Computed values

Task: estimate the GGA-PBEsol result for a sheet of BiRhBr6.
Answer: E_vac − E_CBM 4.67 eV

Task: estimate the HSE result for the (100) surface of Al6P5Sb [C2] (5.9 Å film).
Answer: E_vac − E_CBM 4.94 eV

Task: estimate the r²SCAN result for a TaIrO4(001) slab [C2/m] (12.7 Å thick film).
Answer: E_vac − E_CBM 3.78 eV

Q: What does HSE give for a 2D sheet of Ge2SnF8 [C2/m] (2L)?
A: The E_vac − E_CBM is 3.01 eV.

Task: estimate the GGA-PBEsol result for a neutral O vacancy in a sheet of ScOBr (24-atom cell).
Answer: E_vac − E_CBM 4.06 eV

Task: estimate the HSE result for a Sc2CrH6(111) slab [Fm-3m] (15.0 Å thick film).
Answer: E_vac − E_CBM 1.96 eV

Q: What does GGA-PBEsol give for a B2PAs(110) slab [I-42d] (6.6 Å thick film)?
A: The E_vac − E_CBM is 5.05 eV.

Task: estimate the HSE result for a BaIrP(010) slab [Cmce] (7.7 Å thick film) (remark: doubtful).
Answer: E_vac − E_CBM 3.79 eV

Task: estimate the HLE16 result for an Ag2SnSe3(010) slab [Cmc2_1] (11.0 Å thick film).
Answer: E_vac − E_CBM 5.82 eV

Task: estimate the r²SCAN result for the (001) surface of CsInBr2 [C2/c] (10.0 Å film).
Answer: E_vac − E_CBM 1.93 eV

Q: What does DFT-LDA give for a sheet of PtOF2?
A: The E_vac − E_CBM is 8.30 eV.

Task: estimate the r²SCAN result for the (11-20) surface of PbCd2STe2 [P3m1] (4.7 Å film).
Answer: E_vac − E_CBM 3.10 eV

Task: estimate the rev-vdW-DF2 result for a 2D sheet of cadmium chloride (CdCl2) [R-3m] (1 ML).
Answer: E_vac − E_CBM 4.29 eV

Q: What does SCAN give for a (111) slab of dimagnesium carbide (Mg2C) [Fm-3m] (9.4 Å thick film)?
A: The E_vac − E_CBM is 2.21 eV.

Task: estimate the HSE result for the (010) surface of K2Se5 [C2/m] (12.4 Å film).
Answer: E_vac − E_CBM 3.19 eV

Task: estimate the r²SCAN+D3(BJ)+SOC result for a Ge2Si5C(010) slab [Cm] (9.2 Å thick film).
Answer: E_vac − E_CBM 4.65 eV

Q: What does r²SCAN give for a (0001) slab of neptunium trichloride (NpCl3) [P6_3/m] (10.5 Å thick film)?
A: The E_vac − E_CBM is 3.30 eV.

Task: estimate the MS2 result for a Li2TlAsI6(11-20) slab [R-3] (10.8 Å thick film).
Answer: E_vac − E_CBM 4.19 eV

Q: What does rSCAN give for a Si2GeN4(010) slab [P2_1/m] (5.9 Å thick film)?
A: The E_vac − E_CBM is 4.48 eV.

Q: What does HSE06+D3 give for a 2D sheet of lutetium oxybromide (LuOBr) [R-3m] (1 ML)?
A: The E_vac − E_CBM is 2.82 eV.

Q: What does GGA-PBEsol give for a 4H-germanium(10-11) slab [P6_3/mmc] (4.2 Å layer with hydrogen surface passivation)?
A: The E_vac − E_CBM is 3.26 eV.

Q: What does GAM give for an indium dopant on an aluminum site in a sheet of AlAsSiS (1/12 substitution) (remark: doubtful)?
A: The E_vac − E_CBM is 3.50 eV.

Task: estimate the HSE12 result for a KAuC2(110) slab [P4/mmm] (6.0 Å thick film).
Answer: E_vac − E_CBM 2.23 eV

Task: estimate the r²SCAN+rVV10 result for a WTiO4(110) slab [Pmc2_1] (3.6 Å thick film).
Answer: E_vac − E_CBM 4.42 eV

Task: estimate the r²SCAN result for a (110) slab of calcium silicon nitride (CaSiN2) [I-42d] (3.7 Å thick film).
Answer: E_vac − E_CBM 1.79 eV

Task: estimate the r²SCAN result for a (100)-cut slab of indium phosphide (InP) (ca. 14 Å thick, outermost phosphorus exchanged for arsenic).
Answer: E_vac − E_CBM 3.91 eV

Task: estimate the SCAN+rVV10 result for a Ra2Sn(111) slab [Fm-3m] (9.8 Å thick film).
Answer: E_vac − E_CBM 2.16 eV

Task: estimate the r²SCAN result for a SrSnS2(100) slab [Pmn2_1] (8.3 Å thick film).
Answer: E_vac − E_CBM 3.02 eV

Task: estimate the r²SCAN result for the (100) surface of H2MnOCl2 [Pnma] (4.4 Å film).
Answer: E_vac − E_CBM 2.77 eV

Task: estimate the GGA-PBEsol result for a Cd3S2Te(010) slab [Imm2] (12.8 Å thick film).
Answer: E_vac − E_CBM 4.38 eV

Q: What does SG4 give for the (001) surface of BaHfS3 [Pnma] (3.5 Å film)?
A: The E_vac − E_CBM is 3.86 eV.

Task: estimate the HSE result for a TcP3(010) slab [Pnma] (4.6 Å thick film).
Answer: E_vac − E_CBM 3.96 eV